Computed values

Calculations on Mg3Pd2Au (P4/mmm) with DFT-r2SCAN yield a Fermi-level DOS including spin-orbit effects of 0.34 per eV per atom.
With DFT-r2SCAN, we obtain for CoPtN (R-3m) a Fermi-level DOS including spin-orbit effects of 0.27 per eV per atom and an atomization energy per atom with SOC of 4.85 eV per atom.
Calculations on BaAuAl3 (Cmcm) with DFT-r2SCAN yield a Fermi-level DOS including spin-orbit effects of 0.36 per eV per atom.
With DFT-r2SCAN, we obtain for Dy2AuAl6Si4 (R-3m) a Fermi-level DOS including spin-orbit effects of 0.22 per eV per atom.
Calculations on CaPd2Au10 (Fmmm) with DFT-r2SCAN yield a Fermi-level DOS including spin-orbit effects of 0.30 per eV per atom.
Calculations on Nb5SnB2 (I4/mcm) with DFT-r2SCAN yield a Fermi-level DOS including spin-orbit effects of 0.42 per eV per atom.
Calculations on Ba7PtAg4 (Cm) with DFT-r2SCAN yield a Fermi-level DOS including spin-orbit effects of 0.68 per eV per atom.
With DFT-r2SCAN, we obtain for Ca3Au4P2 (C2/m) a Fermi-level DOS including spin-orbit effects of 0.17 per eV per atom.
With DFT-r2SCAN, we obtain for RhIrPt (P4/nmm) a Fermi-level DOS including spin-orbit effects of 1.15 per eV per atom and an atomization energy per atom with SOC of 5.63 eV per atom.
With DFT-r2SCAN, we obtain for Au3In2Ga (Cmcm) a Fermi-level DOS including spin-orbit effects of 0.33 per eV per atom.
With r²SCAN+rVV10, we obtain for LaCeAg2Sb4 (P4mm) a Fermi-level DOS including spin-orbit effects of 0.38 per eV per atom.
With DFT-r2SCAN, we obtain for CaIrGa3Al (Pmma) a Fermi-level DOS including spin-orbit effects of 0.22 per eV per atom.
Calculations on Mg8Pd2Bi (C2/m) with DFT-r2SCAN yield a Fermi-level DOS including spin-orbit effects of 0.37 per eV per atom.
Calculations on BaAuZnGe2 (I-4m2) with DFT-r2SCAN yield a Fermi-level DOS including spin-orbit effects of 0.29 per eV per atom.
With DFT-r2SCAN, we obtain for CaNi4SbP2 (P4/mmm) a Fermi-level DOS including spin-orbit effects of 0.65 per eV per atom.
Calculations on CaPd6Sn (P-6m2) with DFT-r2SCAN yield a Fermi-level DOS including spin-orbit effects of 0.27 per eV per atom.